DFT results

Task: estimate the RPBE//r²SCAN+rVV10 result for the reaction GaCH3(g) → GaCH3* (adsorption of a growth species) on H-covered AlN(000-1) surface (H on three top atoms in four, 1.00 nm² cell) (remark: not checked against measurements).
Answer: adsorption energy (negative values indicate binding) -0.42 eV

Q: What does rev-vdW-DF2//r²SCAN+rVV10 give for the reaction InCl(g) → InCl* (adsorption of a growth species) on (111)B-oriented InAs with a clean 2×2 surface (1.92 nm² cell) (remark: not checked against measurements)?
A: The adsorption energy (negative values indicate binding) is -0.69 eV.

Q: What does rev-vdW-DF2 give for the surface-bound O atom on a slab of NiSi(010) with Ni and Si in the top layer (axes b < a < c, 1.7 O atoms/nm², most stable site) (remark: this method missed its lab check on pure metals)?
A: The binding energy of O on the surface with respect to gaseous H2O − H2 (negative when exothermic) is -1.16 eV.

Q: What does RPBE//r²SCAN+rVV10 give for the reaction P2(g) → P2* (adsorption of a growth species) on unpassivated clean GaSb(110) surface (1.58 nm² cell) (remark: not checked against measurements; includes a rearrangement of the surface)?
A: The adsorption energy (negative values indicate binding) is -0.45 eV.

Task: estimate the r²SCAN+rVV10 result for the reaction As4(g) → As4* (adsorption of a growth species) on clean InP(111)A-(2×2) surface (1.80 nm² cell) (remark: not checked against measurements).
Answer: adsorption energy (negative values indicate binding) -0.67 eV

Q: What does BEEF-vdW on rescaled rev-vdW-DF2 geometries give for atomic N on the ferromagnetic Ni(111) surface (2.1 N atoms/nm², most stable site) (remark: the same calculation in rev-vdW-DF2 missed its lab check on pure metals)?
A: The nitrogen adsorption energy ΔE_ads referenced to NH3(g) − 3/2 H2(g) (negative values are exothermic) is 0.84 eV.

Task: estimate the RPBE on rescaled rev-vdW-DF2 geometries result for an adatom of phosphorus on the Al3Ti(110) surface terminated by aluminum atoms (1.4 P atoms/nm², most stable site) (remark: the same calculation in rev-vdW-DF2 missed its lab check on pure metals).
Answer: phosphorus adsorption energy ΔE_ads referenced to PH3(g) − 3/2 H2(g) (negative values are exothermic) -0.69 eV

Q: What does r²SCAN+rVV10 on rescaled rev-vdW-DF2 geometries give for atomic H on the Si-terminated hexagonal MoSi2(10-11) surface (1.4 H atoms/nm², most stable site) (remark: the same calculation in rev-vdW-DF2 missed its lab check on pure metals)?
A: The E_ad of H with μ_H = ½ E(H2) (gas-phase molecule, E_ad < 0 exothermic) is -0.55 eV.

Task: estimate the ωB97M-V//r²SCAN+rVV10 result for AlMe2Cl adsorbed on bare diamond(100), with symmetric dimers (2×1) (coverage 0.99 per nm², intact) (remark: the same calculation in r2SCAN+rVV10 missed its lab check; partly dissociated, with a bond stretched by over 18%; at best metastable, as a reacted form is lower in r2SCAN+rVV10).
Answer: ΔE_ads relative to ½ [Al(CH3)2Cl]2(g) -0.75 eV

Task: estimate the RPBE-D3(0) on r²SCAN+rVV10 geometries result for a single H2O molecule on freestanding single-layer h-BN with a 13-atom pore of the three rings around one B, its 9 edge atoms each terminated by one H (remark: r2SCAN+rVV10 missed its lab check on the few such cases measured).
Answer: physical adsorption energy (negative = energetically favorable) -0.300 eV

Q: What does rev-vdW-DF2//r²SCAN+rVV10 give for the reaction As4(g) → As4* (adsorption of a growth species) on clean GaAs(111)B-2×2 (1.66 nm² cell) (remark: not checked against measurements)?
A: The adsorption energy (negative values indicate binding) is -0.53 eV.

Task: estimate the HSE06-D3(BJ) on r²SCAN+rVV10 geometries result for one Ar atom on free-standing monolayer h-BN with a 16-atom hole (four rings, fused as in pyrene) whose 10 rim atoms each carry one H (the relaxed defect's two sides differ, and one is called the upper) (remark: r2SCAN+rVV10 missed its lab check on the few such cases measured).
Answer: adsorption energy (in its physisorption well on the way in from above, negative if bound) -0.117 eV

Task: estimate the rev-vdW-DF2 result for the surface-bound F atom on a slab of TiSi(210) with Si and Ti in the top layer (axes b < c < a, 1.0 F atoms/nm², most stable site) (remark: this method missed its lab check on pure metals).
Answer: ΔE_ads(F) referenced to HF(g) − ½ H2(g), exothermic negative -1.50 eV

Task: estimate the rev-vdW-DF2 result for C adsorbed on Mo(100) (1.3 C atoms/nm², most stable site) (remark: this method missed its lab check on pure metals).
Answer: adsorption energy of carbon with respect to gaseous CH4 less 2 H2 (negative values are exothermic) -0.26 eV

Q: What does r²SCAN+rVV10 on rescaled rev-vdW-DF2 geometries give for atomic S on the Si-terminated MnP-type RhSi(011) surface (axes b < a < c, 1.3 S atoms/nm², most stable site) (remark: the same calculation in rev-vdW-DF2 missed its lab check on pure metals)?
A: The binding energy of S on the surface with respect to gaseous H2S − H2 (negative when exothermic) is -1.04 eV.

Q: What does rev-vdW-DF2 give for an adatom of sulfur on the Mo3Si(110) surface terminated by silicon atoms (1.5 S atoms/nm², most stable site) (remark: this method missed its lab check on pure metals)?
A: The binding energy of S on the surface with respect to gaseous H2S − H2 (negative when exothermic) is -1.86 eV.

Q: What does vdW-DF2 give for BH3 adsorbed on bare cubic TaN(100), distorted (coverage 0.65 per nm², intact) (remark: the same calculation in r2SCAN+rVV10 missed its lab check; the clean slab has a lower form in this method; the thin slab distorts; the surface is metastable, as it has a lower form)?
A: The adsorption energy with respect to 1/2 B2H6(g) is -1.23 eV.